First-principles data

## rhombohedral Mn<sub>5</sub>Al<sub>8</sub> [R3m], Ni<sub>Mn</sub> defect (next to 8 Al and 4 Mn), substitution level 1/10
PBEsol results
density of states within about 0.4 eV of the Fermi energy: 0.652 states/eV per atom
spin polarisation near the Fermi level: -0.99 %